According to ωB97M-V//ωB97X-D3(BJ), gaseous ZnS (name: zinc monosulfide) has a Zn 4s weight in the excess-electron MO of the relaxed anion of 42 %, a S 3p weight in the excess-electron MO of the relaxed anion of 38 %, a contribution from outside the free atoms' occupied shells to the extra electron's orbital in the optimised anion of 18 % and a r$_{rms}$ (added-electron orbital, anion at its optimized geometry) of 2.2 angstrom.
At the ωB97M-V//ωB97X-D3(BJ) level, gaseous ZnMe(OSiMe3) (name: methyl(trimethylsiloxo)zinc) (remark: the ion is at best metastable) shows a Zn 4s weight in the excess-electron MO of the relaxed anion of 46 %, a C 2p weight in the excess-electron MO of the relaxed anion of 12 %, a C 2s weight in the excess-electron MO of the relaxed anion of 5 %, a contribution from outside the free atoms' occupied shells to the extra electron's orbital in the optimised anion of 30 % and a r$_{rms}$ (added-electron orbital, anion at its optimized geometry) of 2.4 angstrom.
According to ωB97M-V//ωB97X-D3(BJ), gaseous ZnCl2 (name: zinc dichloride) has a Zn 4s weight in the excess-electron MO of the relaxed anion of 56 %, a Cl 3p weight in the excess-electron MO of the relaxed anion of 23 %, a contribution from outside the free atoms' occupied shells to the extra electron's orbital in the optimised anion of 17 % and a r$_{rms}$ (added-electron orbital, anion at its optimized geometry) of 2.1 angstrom.
At the ωB97M-V//ωB97X-D3(BJ) level, gaseous ZnMe(SH) (name: methyl(sulfanyl)zinc) shows a Zn 4s weight in the excess-electron MO of the relaxed anion of 43 %, a C 2p weight in the excess-electron MO of the relaxed anion of 10 %, a S 3p weight in the excess-electron MO of the relaxed anion of 10 %, a C 2s weight in the excess-electron MO of the relaxed anion of 4 %, a contribution from outside the free atoms' occupied shells to the extra electron's orbital in the optimised anion of 32 % and a r$_{rms}$ (added-electron orbital, anion at its optimized geometry) of 2.5 angstrom.
According to ωB97M-V//ωB97X-D3(BJ), gaseous ZnMe(OAc) (name: (acetato)(methyl)zinc) (remark: the ion is at best metastable) has a Zn 4s weight in the excess-electron MO of the relaxed anion of 47 %, a C 2p weight in the excess-electron MO of the relaxed anion of 12 %, a C 2s weight in the excess-electron MO of the relaxed anion of 5 %, an O 2p weight in the excess-electron MO of the relaxed anion of 4 %, a contribution from outside the free atoms' occupied shells to the extra electron's orbital in the optimised anion of 30 % and a r$_{rms}$ (added-electron orbital, anion at its optimized geometry) of 2.3 angstrom.
According to ωB97M-V//ωB97X-D3(BJ), gaseous ZnMe(SiCl3) (name: methyl(trichlorosilyl)zinc) has a Zn 4s weight in the excess-electron MO of the relaxed anion of 35 %, a Si 3p weight in the excess-electron MO of the relaxed anion of 11 %, a Si 3s weight in the excess-electron MO of the relaxed anion of 9 %, a C 2p weight in the excess-electron MO of the relaxed anion of 8 %, a Cl 3p weight in the excess-electron MO of the relaxed anion of 6 % and a contribution from outside the free atoms' occupied shells to the extra electron's orbital in the optimised anion of 26 %.
According to ωB97M-V//ωB97X-D3(BJ), gaseous Zn(OtBu)2 (name: bis(tert-butoxo)zinc) has a Zn 4s weight in the excess-electron MO of the relaxed anion of 54 %, an O 2p weight in the excess-electron MO of the relaxed anion of 15 %, a contribution from outside the free atoms' occupied shells to the extra electron's orbital in the optimised anion of 22 % and a r$_{rms}$ (added-electron orbital, anion at its optimized geometry) of 2.1 angstrom.
At the ωB97M-V//ωB97X-D3(BJ) level, gaseous Zn(OH) (name: hydroxozinc) shows a Zn 4s weight in the excess-electron MO of the relaxed anion of 68 %, an O 2p weight in the excess-electron MO of the relaxed anion of 18 %, a contribution from outside the free atoms' occupied shells to the extra electron's orbital in the optimised anion of 11 % and a r$_{rms}$ (added-electron orbital, anion at its optimized geometry) of 2.1 angstrom.